Calculated properties

LT-PtTiGe by SevenNet-0 (machine-learned potential) → aggregate compressional wave velocity VP 4.173 km s⁻¹, transverse sound velocity vt of the polycrystalline aggregate 1.492 km s⁻¹, θD^el 192.8 K